At the PET-OMat-S (machine-learned potential) level, a Sb dopant on a Pt site in 1T-PtSe2 (sublattice concentration 1/9) (remark: doubtful: it includes the strain energy of another functional's geometry) shows an energy of substitution of 0.92 eV.
According to RS-DDH, AlIn3N6Sc2 (P2/m, #10) has a theoretical largest gap near EF of 1.750 eV and a theoretical HOMO-LUMO energy gap ΔEHL of 1.750 eV.
According to TASK, Au2Cs3KP2 (Pm, #6) has a theoretical largest gap near EF of 1.555 eV and a theoretical HOMO-LUMO energy gap ΔEHL of 1.555 eV.
According to HSE06, Cd5PbSe6 (R3, #146) has a lattice parameter a of 7.727 Å and a cell parameter along the c axis of 21.28 Å.
According to HSE06, the (1 1 0) facet of Pt3RhRu4 (P4mm, #99) (7.6 Å thick film) has a WF of 5.30 eV.
At the SCAN0 level, a neutral Ga vacancy (site 2 of 7) in Ga7As6Sb (Cm) (42-atom cell) shows a total spin magnetic moment of the cell of 1 Bohr magnetons and a largest single-site spin moment (m_max) of 0.103 Bohr magnetons.
According to HSE12s, BaCuO4 (P-1, #2) has a theoretical direct gap Eg,dir of 2.368 eV.
According to HSE06, a neutral Cl vacancy in Cs2OsCl6 (Fm-3m) (36-atom cell) has a total spin magnetic moment of the cell of 7 Bohr magnetons and a largest single-site spin moment (m_max) of 1.629 Bohr magnetons.